[harmonic transition-state theory on r²SCAN+rVV10//rev-vdW-DF2] the reaction Hf(NH3)F3* → Hf(NH2)(HF)F2* on Hf/N-terminated HfN(100) (remark: the same calculation in rev-vdW-DF2 missed its lab check on barriers): base-10 logarithm of the forward reaction rate constant in s⁻¹ at 200 °C = -4.9, base-10 logarithm of the forward reaction rate constant in s⁻¹ at 300 °C = -1.8, base-10 logarithm of the forward reaction rate constant in s⁻¹ at 400 °C = 0.5, log10 of the reverse rate constant in s⁻¹ at 300 °C = 11.9
[harmonic transition-state theory on r²SCAN+rVV10//rev-vdW-DF2] surface reaction CH3CH2C_ads → CH3CHC_ads + H_ads on single-crystal Ir(100) (remark: the same calculation in rev-vdW-DF2 missed its lab check on barriers): base-10 logarithm of the forward reaction rate constant in s⁻¹ at 200 °C = 7.0, base-10 logarithm of the forward reaction rate constant in s⁻¹ at 300 °C = 8.1, base-10 logarithm of the forward reaction rate constant in s⁻¹ at 400 °C = 8.8, log10(k_rev/s⁻¹) at 300 °C, per site at unit coverages = 6.1